HSE06 hybrid DFT run on AgAu2TlTiS4 [P-42m] (remark: doubtful: it includes the strain energy of another functional's geometry) finished: mixing energy relative to Ag3TlTiS4 and Au3TlTiS4 in the P-43m structure = -1.015 meV per atom